First-principles data

Formula; Space group; Theory; Result
Na₄UO₅; I4/m; r2SCAN; "rms vibrational amplitude of sodium in the c direction at 298 K 0.092 Å; rms thermal displacement of Na atoms normal to the c axis at 298 K 0.119 Å; rms vibrational amplitude of uranium in the c direction at 298 K 0.059 Å; rms thermal displacement of U atoms normal to the c axis at 298 K 0.072 Å; rms vibrational amplitude of oxygen in the c direction at 298 K 0.087 Å; rms thermal displacement of O atoms normal to the c axis at 298 K 0.092 Å"
SrBiO₂I; Cmcm; r2SCAN; "root-mean-square displacement of strontium atoms along a at 298 K 0.096 Å; b-axis RMS displacement of Sr at 298 K 0.109 Å; rms vibrational amplitude of strontium in the c direction at 298 K 0.095 Å; root-mean-square displacement of bismuth atoms along a at 298 K 0.093 Å; b-axis RMS displacement of Bi at 298 K 0.098 Å; rms vibrational amplitude of bismuth in the c direction at 298 K 0.080 Å"
BaMgF4; Cmc21; r2SCAN; "root-mean-square displacement of fluorine atoms along a at 298 K 0.110 Å; b-axis RMS displacement of F at 298 K 0.125 Å; rms vibrational amplitude of fluorine in the c direction at 298 K 0.114 Å"
LiY₂Ti₂O₅S₂; Immm; r2SCAN; "root-mean-square displacement of sulfur atoms along a at 298 K 0.080 Å; b-axis RMS displacement of S at 298 K 0.081 Å; rms vibrational amplitude of sulfur in the c direction at 298 K 0.071 Å"